DFT results

Ba2TeSe [R-3m], light: 405, lifetime: 1, gap: HSE06, bands: semilocal by HSE06, with r2SCAN's spin-orbit correction -> calculated bandgap of the PV cell absorber 2.16 eV
tetragonal AsI2SbZn4 [I-4, #82], light: lamp, lifetime: 1, gap: HSE06, bands: semilocal by HSE06, with r2SCAN's spin-orbit correction -> calculated bandgap of the PV cell absorber 1.81 eV